{"formula": "Ru substituting for Si at the (114)[1-10] symmetric tilt grain boundary in C11b MoSi2", "case": "most stable site, one solute atom per 0.81 nm²", "xc": "r²SCAN", "remark": "may not be fully relaxed", "solute-to-nearest-Si distance for the Ru solute [Å]": 2.22, "solute-to-nearest-Mo distance for the Ru solute [Å]": 2.67, "Bader charge on the Ru solute atom [e]": -1.37, "μ_Hirshfeld(Ru solute) [μB]": 0.00, "Voronoi volume VV of solute Ru [Å³]": 13.0}